DFT results

Within DFT (r2SCAN), the P2S6Ti(100) surface (space group No. 43) (terminated by half a layer of S, with S, P, half a layer of S and Ti beneath, from the bulk band edges) is found to have an electron affinity of 4.67 eV.
The H interstitial (H(i)) in Mg2Si (space group No. 225) (growth conditions most conducive to defect formation) was studied in r²SCAN with HSE06 band edges (remark: further charges may be stable), where its formation energy with Fermi level at valence band top (charge +1) equals 1.15 eV and its formation energy with Fermi level at valence band top (charge -1) equals 2.19 eV.